Calculated properties

| Formula | System | Theory | Remark | Reaction energy for oxygen transfer from the film into the electrode [eV] |
|---|---|---|---|---|
| a shorted capacitor of polar (Pca21) Hf0.5Zr0.5O2 (001) between Ti(0001) electrodes | 8 cation planes thick, ordered alloy, hcp Ti strained to fit the film, abrupt single-domain model, polarization counted from cubic fluorite, polarized from bottom to top, with one O moved from the film's outermost layer into the electrode at the bottom interface, one per 79 Å², neutral cell | RPBE on r²SCAN+rVV10 geometries | the same calculation in r2SCAN+rVV10 missed its lab check; the film became distorted at an interface | 0.38 |
| metal-ferroelectric-metal stack of (001)-oriented Pca2_1 HfO2 and Si-terminated WSi2(001) at zero bias | 8 cation planes thick, tetragonal WSi2 strained to fit the film, abrupt single-domain model, polarization counted from cubic fluorite, polarized from bottom to top, with one O moved from the film's outermost layer into the electrode at the top interface, one per 52 Å², neutral cell | LDA on r²SCAN+rVV10 geometries | the same calculation in r2SCAN+rVV10 missed its lab check | 4.02 |
| Pca2_1 HfO2(001) ferroelectric capacitor with IrAl(110) top and bottom electrodes in short circuit | 8 cation planes thick, CsCl-type IrAl strained to fit the film, abrupt single-domain model, polarization counted from cubic fluorite, polarized from bottom to top, with one O moved from the film's outermost layer into the electrode at the bottom interface, one per 79 Å², neutral cell | PBEsol with a finer k-mesh on r²SCAN+rVV10 geometries | the same calculation in r2SCAN+rVV10 missed its lab check | 3.24 |
| metal-ferroelectric-metal stack of (001)-oriented Pca2_1 HfO2 and Co-terminated CoSi2(001) at zero bias | 8 cation planes thick, fluorite-type CoSi2 strained to fit the film, abrupt single-domain model, polarization counted from cubic fluorite, polarized from bottom to top, with one O moved from the film's outermost layer into the electrode at the top interface, one per 52 Å², neutral cell | PBEsol on r²SCAN+rVV10 geometries | the same calculation in r2SCAN+rVV10 missed its lab check; the electrode is strained by up to 5.6% | 3.20 |
| a shorted capacitor of polar (Pca21) HfO2 (001) between Rh(110) electrodes | 8 cation planes thick, fcc Rh strained to fit the film, abrupt single-domain model, polarization counted from cubic fluorite, polarized from bottom to top, with one O moved from the film's outermost layer into the electrode at the top interface, one per 79 Å², neutral cell | PBEsol on r²SCAN+rVV10 geometries | the same calculation in r2SCAN+rVV10 missed its lab check; includes a slide or shear of the stack | 3.78 |
| polar Pca2_1 Hf0.5Zr0.5O2(001) slab between the V faces of two VN(111) electrodes shorted together | 8 cation planes thick, ordered alloy, rock-salt VN strained to fit the film, abrupt single-domain model, polarization counted from cubic fluorite, polarized from bottom to top, with one O moved from the film's outermost layer into the electrode at the bottom interface, one per 79 Å², neutral cell | RPBE on r²SCAN+rVV10 geometries | the same calculation in r2SCAN+rVV10 missed its lab check; an electrode reconstructed; the defect may be spread over several sites | 0.78 |
| a shorted capacitor of polar (Pca21) HfO2 (001) between O-ended IrO2(100) electrodes | 8 cation planes thick, rutile IrO2 strained to fit the film, abrupt single-domain model, polarization counted from cubic fluorite, polarized from bottom to top, with one O moved from the film's outermost layer into the electrode at the top interface, one per 79 Å², neutral cell | r²SCAN+rVV10 | this method missed its lab check; the electrode is strained by up to 5.1%; the film became distorted at an interface | 6.09 |